the reaction AlH(CH3)2* → Al(CH3)2* + H* on Al/Ni-terminated NiAl(110) precovered with 3.0 (EtCp) per nm² (1.64 nm² cell) was studied in RPBE//rev-vdW-DF2 (remark: the layer rearranges into a higher form than its reference, and a lower one may exist; any barrier to entering the layer is left out), where its energy of the transition state relative to the gas-phase reactant equals -0.27 eV.

Within optB88-vdW//rev-vdW-DF2, the dissociation of adsorbed Si3H8 into adsorbed SiH3SiHSiH3 and H on PF3-precovered Ni/Si-terminated NiSi(111) (2.6 PF3/nm²) (cell cross-section 1.16 nm^2) (remark: the same calculation in rev-vdW-DF2 missed its lab check on clean surfaces' barriers; any barrier to entering the layer is left out) is found to have an energy of the transition state relative to the gas-phase reactant of -0.26 eV.